## added oxygen atom in amorphous W64B20N16, mean over cells, equilibrium with ideal triplet O2 gas at half occupancy of the most stable site
PBEsol on rescaled r²SCAN geometries results
remark: not checked against measurements; a most stable site has a host atom moved to another place, and a lower one may have been missed; a learned potential made the glass
log₁₀(p/bar) of the gas at 25 °C: -80.8
log₁₀(p/bar) of the gas at 100 °C: -62.6
log₁₀(p/bar) of the gas at 400 °C: -30.5

## an extra O atom in amorphous VN, begun with parallel moments, mean over cells, most stable site half filled in equilibrium with ideal triplet O2 gas
DFT (PBEsol) results
remark: not checked against measurements; a most stable site has a host atom moved to another place, and a lower one may have been missed; the glass itself settled at a site, which makes this unsure; the magnetic state may change with the impurity at a site; a learned potential made the glass
log₁₀(p/bar) of the gas at 25 °C: -102.6
log₁₀(p/bar) of the gas at 100 °C: -80.1
log₁₀(p/bar) of the gas at 400 °C: -40.2

## an extra O atom in amorphous Ti47N33O20, mean over cells, most stable site half filled in equilibrium with ideal triplet O2 gas
PBEsol on rescaled r²SCAN geometries results
remark: not checked against measurements; the glass itself settled at a site, which makes this unsure; a cell of the glass isn't fully settled; a most stable site has a host atom moved to another place, and a lower one may have been missed; a learned potential made the glass
log₁₀(p/bar) of the gas at 25 °C: -150.2
log₁₀(p/bar) of the gas at 100 °C: -118.1
log₁₀(p/bar) of the gas at 400 °C: -61.3